Calculated properties

At the r2SCAN level, YRuAl4 (Pmma, orthorhombic) shows a wavelength of the reflectance dip of 440 nm and a reflectance at the dip of 46 %. At the r2SCAN level, CaMgPd2Ge2 (P-3m1, trigonal) shows a wavelength of the reflectance dip of 390 nm and a reflectance at the dip of 28 %. At the r2SCAN level, Hf2IrPd (Fm-3m, cubic) shows a wavelength of the reflectance dip of 470 nm and a reflectance at the dip of 23 %. At the r2SCAN level, LaNb6Sn6 (P6/mmm, hexagonal) shows a wavelength of the reflectance dip of 480 nm and a reflectance at the dip of 45 %.